Computed values

initially bare Pt(111), after adsorbing 30.0 H per nm², 0.80 nm² cell; r2SCAN+rVV10 (remark: a rebuilt layer, which a real surface needn't reach; r2SCAN+rVV10's magnetism here may be an artefact); N_broken (back bonds, per cell) 21
a rearranged form of bare β-Si3N4(0001), after replacing 2 N by 3 O at 4.0 places per nm², 1.50 nm² cell; r2SCAN+rVV10 (remark: a rebuilt layer, which a real surface needn't reach); N_broken (back bonds, per cell) 3
Si0.5Ge0.5(100)-(2×1), with one H on each dimer atom, after replacing 3.3 H per nm² by F, 1.23 nm² cell; r2SCAN+rVV10 (remark: one random arrangement of the alloy); N_broken (back bonds, per cell) 0.0
previously adsorbate-free noncrystalline HfO2 surface in which 0.8 oxygen atoms per nm² have been exchanged for sulfur, lateral cell area of 1.20 nm²; r2SCAN+rVV10 (remark: one patch of a glass that a learned potential made); N_broken (back bonds, per cell) 0.0
O/RuAl(110) with 16.0 O atoms nm⁻² adsorbed on the originally clean surface, lateral cell area of 1.00 nm²; r2SCAN+rVV10 (remark: a rebuilt layer, which a real surface needn't reach; r2SCAN+rVV10's magnetism here may be an artefact); N_broken (back bonds, per cell) 69
initially bare Ni(111), after adsorbing 1.6 Cl per nm², 0.62 nm² cell; r2SCAN+rVV10; N_broken (back bonds, per cell) 0.0
fully dehydroxylated, siloxane-bridged α-quartz SiO2(0001) following uptake of 1.4 HCl/nm² on the clean surface, lateral cell area of 1.44 nm²; r2SCAN+rVV10 (remark: a rebuilt layer, which a real surface needn't reach); N_broken (back bonds, per cell) 2
O/NiAl(110) with 1.1 O atoms nm⁻² adsorbed on the originally clean surface, lateral cell area of 0.92 nm²; r2SCAN+rVV10; N_broken (back bonds, per cell) 0.0
H-adsorbed W(110) (θ = 21.2 H/nm², initially adsorbate-free surface), lateral cell area of 0.85 nm²; r2SCAN+rVV10; N_broken (back bonds, per cell) 0.0
initially bare Ru(10-10), after adsorbing 26.2 O per nm², 0.92 nm² cell; r2SCAN+rVV10 (remark: a rebuilt layer, which a real surface needn't reach; r2SCAN+rVV10's magnetism here may be an artefact); N_broken (back bonds, per cell) 44
anatase TiO2(101) after O-to-F exchange of 3.4 O atoms/nm² (2 F per O removed), starting from the clean surface, lateral cell area of 1.16 nm²; r2SCAN+rVV10; N_broken (back bonds, per cell) 0.0
α-Al2O3(0001) (initially bare) at a coverage of 2.9 HBr/nm², lateral cell area of 1.37 nm²; r2SCAN+rVV10; N_broken (back bonds, per cell) 0.0
H/AlN(10-10) with 2.2 H atoms nm⁻² adsorbed on the originally clean surface, lateral cell area of 0.93 nm²; r2SCAN+rVV10; N_broken (back bonds, per cell) 0.0
O-adsorbed Al(110) (θ = 13.3 O/nm², initially adsorbate-free surface), lateral cell area of 0.90 nm²; r2SCAN+rVV10 (remark: a rebuilt layer, which a real surface needn't reach); N_broken (back bonds, per cell) 44
initially bare monoclinic ZrO2(-111), after adsorbing 1.5 HF per nm², 1.33 nm² cell; r2SCAN+rVV10; N_broken (back bonds, per cell) 0.0
H-terminated Si(110) surface, one H atop each top Si atom, after Cl substitution of 2.4 H nm⁻², lateral cell area of 1.25 nm²; r2SCAN+rVV10; N_broken (back bonds, per cell) 0.0